Calculated properties

PNO5 [P21, #4]
functional: r²SCAN+rVV10
formation enthalpy: -1.17 eV atom⁻¹

Bi3SbTe6 [P21/m, #11]
functional: r²SCAN+rVV10
volume: 34.7 Å³ per atom

Co3In3P4 [P21, #4]
functional: r²SCAN+rVV10
volume: 16.2 Å³ per atom

CuZn9O10 [P1]
functional: r2SCAN meta-GGA
volume: 11.8 Å³ per atom